{"formula": "As1 B6 N3 P2", "sg": "No. 157", "xc": "HSE", "remark": "doubtful: it includes the strain energy of another functional's geometry", "energy of mixing ΔE_mix (reference states: B₂NP and B₂NAs, both in space group P3m1) [meV atom⁻¹]": -0.827}